underdense amorphous InGaZnO4 of density 4.75 g/cm³, O atom (bonded to 1 In, 1 Ga and 1 Zn; 3.51 Å from the defect) at interstitial H (charge +1; as a hydroxyl; nearest metals Zn at 2.6 Å, Zn at 2.6 Å and In at 3.1 Å) by r²SCAN (remark: such values missed their lab check; a learned potential made the glass) → NQCC C_Q for ¹⁷O 4.84 MHz, quadrupolar asymmetry parameter η_Q 0.55